DFT results

Within r2SCAN meta-GGA, yttrium chromium telluride (Y<sub>6</sub>CrTe<sub>2</sub>) in P-62m, no. 189 is found to have a net magnetization of 0.00 μB per atom.

manganese selenide (MnSe<sub>2</sub>) in Pnnm, no. 58 was studied in r2SCAN meta-GGA, where its net magnetization equals 0.00 μB per atom. Experiment gives MnSe2 (P-3m1) a saturation moment per atom of 1.3 μB (monolayer, film, approximate, MBE-grown on GaSe-seeded GaAs).

copper germanide (CuGe<sub>3</sub>) in P6<sub>3</sub>/mmc, no. 194 was studied in r2SCAN meta-GGA, where its net magnetization equals 0.00 μB per atom.

magnesium cobalt selenide (Mg<sub>2</sub>CoSe<sub>3</sub>) in P4/nmm, no. 129 was studied in r2SCAN+rVV10, where its net magnetization equals 0.00 μB per atom.

Within r2SCAN meta-GGA, LiFe2NbO6 in Pbcn is found to have a net magnetization of 0.00 μB per atom.

Within r2SCAN+U, magnesium vanadium oxide (Mg<sub>4</sub>VO<sub>5</sub>) in C2/c, no. 15 is found to have a net magnetization of 0.00 μB per atom.

Within r2SCAN+rVV10, tungsten sulfide (WS<sub>4</sub>) in Pc, no. 7 is found to have a net magnetization of 0.00 μB per atom.

Hf2TaC in P4/nmm was studied in r2SCAN meta-GGA, where its net magnetization equals 0.00 μB per atom.